{"compound": "ZrSiO4", "space_group": "I41/amd", "system": "La on Zr's site next to interstitial H, charge -1, spin 1/2, about C1 symmetry, nucleus: Zr with 8 O at 2.15 to 2.36 Å, with the most spin", "method": "PBEsol on HSE06 geometries", "remark": "this charge is never the stable one", "Voronoi spin population of the atom [electrons]": 0.523}
{"compound": "chlorinated α-Al2O3(0001), with 5.1 terminal Cl and 5.1 bridging OH per nm²", "system": "reaction O-H* + TiCl4 → O-TiCl3* + HCl (first ligand exchange), 1.37 nm² cell", "method": "rev-vdW-DF2//r2SCAN+rVV10", "remark": "not checked against measurements", "pre-reaction adsorption energy (negative = energetically favorable) [eV]": -0.24, "overall reaction energy ΔE (isolated reactants → isolated products) [eV]": 1.62, "net energy change from isolated reactants to isolated products at the most favorable site examined [eV]": 1.24, "energy of the adsorbed products relative to the separated reactants, prior to desorption [eV]": 1.43, "desorption energy of the gas-phase product [eV]": 0.19}
{"compound": "C_Si–H complex near the SiO₂/4H-SiC(11-20) interface", "system": "4H-SiC side, 6.8 Å from interface no. 1", "method": "hybrid DFT (HSE06)", "remark": "one site in one model; not checked against measurements", "binding energy (positive if bound) relative to interstitial H 6.8 Å into the 4H-SiC, Fermi level at the VBM of 4H-SiC [eV]": 1.42, "binding energy (bound if positive) versus interstitial H at a depth of 6.8 Å in 4H-SiC, Fermi energy at mid-gap of 4H-SiC [eV]": 1.52, "binding energy of H (positive for bound) referenced to the H interstitial 6.8 Å deep in 4H-SiC, E_F at the conduction-band minimum of 4H-SiC [eV]": 1.00}
{"compound": "interstitial H in amorphous In-Sb-O with an In/Sb atomic ratio of 5/1", "system": "average over sites", "method": "DFT (r2SCAN)", "remark": "a learned potential made the glass; not checked against measurements; some of its traps are shallow in r2SCAN, and may ionise in a larger cell", "energy of a hydroxyl with two nearby trapped electrons relative to the hydride in charge state -1 [eV]": -1.13}
{"compound": "α-cristobalite SiO₂(101) surface with 4.9 single silanol groups per nm²", "system": "band of the C-H stretch of CH bonded to two C and Ru (5 modes per cell) at the reacting site after the step O-H* + RuCpEt(CO)2 → O-Ru(C5H5)(CO)2* + C2H6, simulation cell of 1.6 nm²", "method": "DFT-PBEsol", "remark": "the product may have lower forms", "bond length averaged over the stretching bonds [angstrom]": 1.091}
{"compound": "clean Pt(111)", "system": "ordered monolayer of the phosphonic acid C10H6F17O3P (R-PO(OH)2 → RPO3* + H2, R = 1H,1H,2H,2H-perfluorodecyl)", "method": "BEEF-vdW on rev-vdW-DF2 geometries", "remark": "this kind of calculation missed its lab check", "surface density that minimises the energy per adsorbed molecule (2.5, 3 and 3.75 compared) [molecules/nm²]": 2.50}
{"compound": "inward diffusion of O at the Si-terminated C49-TiSi₂(021) surface", "system": "axes a < c < b, 1.2 O atoms/nm², from its most stable site on the surface to that up to 2.37 Å deep", "method": "r2SCAN+rVV10 + harmonic transition-state theory on rescaled rev-vdW-DF2 geometries and vibrations", "remark": "not checked against measurements; the real surface would probably be partly covered by its own adatoms; the saddle leads to a state with a displaced host atom", "common logarithm of the first-order rate constant (s⁻¹) at 200 °C": -15.6, "common logarithm of the first-order rate constant (s⁻¹) at 300 °C": -10.7, "common logarithm of the first-order rate constant (s⁻¹) at 400 °C": -7.2}
{"compound": "sinoite (Si₂N₂O)", "system": "C-C pair (CN–CN), ground-state configuration in each charge state", "method": "DFT (r2SCAN)", "remark": "the supercell may bias an open shell's anisotropy; not checked against measurements", "minimum eigenvalue of the elastic dipole tensor P(q = -1), electron chemical potential at the VBM (positive for a defect that expands the host) [eV]": 7.6, "intermediate principal value of the elastic dipole tensor (positive = expansive) for charge state -1, Fermi level at the VBM [eV]": 9.9, "largest principal value of the elastic dipole tensor in charge state -1 with the Fermi level at the VBM (positive for lattice expansion) [eV]": 15.0}
{"compound": "Ir(111)-(2×2) with 0.25 ML of O in fcc sites", "system": "Co atom (bonded to 3 C and N, and to 2 Ir of the surface) of intact adsorbed Co(CO)3(NO), surface concentration Γ = 0.98 nm⁻²", "method": "r2SCAN ΔSCF on r2SCAN+rVV10 geometries", "remark": "its lab check passed, but had no case like this; partly dissociated, with a bond stretched by over 18%; its calibration, in a metal, may not carry over; at best metastable, as a reacted form is lower; less sure for a transition metal in a compound", "BE(Co 2p3/2) relative to the Fermi edge with single-line experimental calibration [eV]": 779.47}
{"compound": "pristine (001) facet of m-HfO₂", "system": "surface Hf atom (bonded to 6 O, and to F of the adsorbate; 1.2 Å below the adsorbate-free surface's top heavy atom) beside intact adsorbed BF3, surface concentration Γ = 0.95 nm⁻²", "method": "r2SCAN+rVV10", "remark": "the surface is metastable, as it has a lower form; partly dissociated, with a bond stretched by over 18%; at best metastable, as a reacted form is lower; a bond of the surface opens", "shortest Hf–O bond [angstrom]": 1.99, "max. Hf-O bond distance [angstrom]": 2.29, "Hf–F bond length to the adsorbate [angstrom]": 2.29}
{"compound": "substitutional Ir on the Si site 3.5 Å below the Ni-terminated δ-Ni₂Si(100) surface", "system": "axis convention b < a < c", "method": "rev-vdW-DF2", "Δz of Ir from the topmost clean-surface atoms (positive outward) [angstrom]": -3.76, "off-center displacement of Ir [angstrom]": 0.27, "r(Ir–nearest Ni) [angstrom]": 2.42, "r(Ir–nearest Si) [angstrom]": 2.57, "partial charge on Ir from Bader analysis [e]": -0.52, "maximum host-atom displacement [angstrom]": 0.35}
{"compound": "hexagonal La₂O₃(0001) hydroxylated to 10.0 OH groups/nm²", "system": "surface O atom (bonded to 3 La, and to Al of the adsorbate; 0.8 Å below the adsorbate-free surface's top heavy atom) beside the adsorbed product of the step O-AlEt2* + H2O → O-AlEt(OH)* + C2H6 (earlier: AlEt3 monomer binds at O-H and loses Et as C2H6), surface concentration Γ = 0.83 nm⁻²", "method": "r2SCAN ΔSCF on r2SCAN+rVV10 geometries", "remark": "its lab check passed, but had no case like this; one of several forms of this termination; the surface is metastable, as it has a lower form; the substrate's O line converged slowly; the product may have lower forms; a little less sure, as it converged slowly", "ΔBE(O 1s) vs. the substrate peak [eV]": 0.80, "final-state relaxation term in BE(O 1s) − BE(substrate O 1s) [eV]": 0.66}
{"compound": "gas-phase dissociation MoCp(OMe) → Mo(OMe) + Cp", "method": "CCSD(T)//ωB97X-D3(BJ)", "remark": "not checked against measurements", "BDE at 0 K [eV]": 4.39}
{"compound": "Si(110) slab with H atoms on the remaining surface sites", "system": "band of the Ge-Si stretch of SiH bonded to two Cl and Ge (one mode per cell) at the reacting site after the step SiHCl3(g) → SiHCl2* + Cl* (at two bonded surface atoms (bare Ge and bare Ge)), simulation cell of 1.3 nm²", "method": "DFT-PBEsol", "remark": "the product may have lower forms", "bond length averaged over the stretching bonds [angstrom]": 2.404}
{"compound": "AlH(CH3)I adsorbed on Al/Cu-terminated η2-CuAl(001) (axes b < c < a)", "method": "optB88-vdW//rev-vdW-DF2", "remark": "the same calculation in rev-vdW-DF2 missed its lab check", "adsorption energy, with more negative values meaning stronger binding [eV]": -2.24, "formation energy ΔE_f with respect to solid aluminum and gaseous CH₄, HI and H₂ [eV]": -2.34}
{"compound": "cubic Y₂O₃", "system": "Si-Ca pair (SiY–CaY), charge -1, spin 1/2, on the Y site with 6 O at a mean 2.28 Å and the Y site with 6 O at a mean 2.28 Å, about C1 symmetry, nucleus: O with 1 Si at 1.66 Å and 3 Y at 2.52 to 2.68 Å, 2.66 Å from the atom with the most spin", "method": "DD-PBE0 on HSE06 geometries", "remark": "this charge is never the stable one", "¹⁷O isotropic hyperfine coupling constant [MHz]": -33.9, "¹⁷O anisotropic HFCC A_aniso (A∥ = A_iso + 2A_aniso) [MHz]": -1.92, "quadrupolar coupling constant χ of oxygen-17 [MHz]": -4.02, "Voronoi spin population of the atom [electrons]": 0.051}